Computed values

r²SCAN+SOC run on Na3La2(BO3)3 (#38) finished: valence-band spin-splitting energy = 0.00 meV, energy separation of the spin-split conduction bands = 0.00 meV
r2SCAN run on Hf4WIn3 (#123) finished: imaginary part of the interband dielectric function at 3 eV = 19, imaginary part of the interband dielectric function at 5 eV = 10
r2SCAN run on L12 LuAl3 finished: atomic volume = 18.0 Å³/atom
r2SCAN run on La2RhZn5 (Cmcm) finished: imaginary part of the interband dielectric function at 0.5 eV = 111, imaginary part of the interband dielectric function at 0.75 eV = 74, imaginary part of the interband dielectric function at 1 eV = 59, imaginary part of the interband dielectric function at 1.25 eV = 40, imaginary part of the interband dielectric function at 1.5 eV = 26, imaginary part of the interband dielectric function at 2 eV = 17